We ran harmonic transition-state theory on RPBE//rev-vdW-DF2 on the reaction CH3CH(CH3)CH2CH(CH3)CH3* → CH3CH(CH3)CH2C(CH3)CH3* + H* on Ru(10-11) (remark: the reactant is unbound in this method, so this means little) and found that its log10 of the forward rate constant in s⁻¹ (200 °C) is 2.8, its log10 of the forward rate constant in s⁻¹ (300 °C) is 4.6 and its log10 of the forward rate constant in s⁻¹ (400 °C) is 5.8.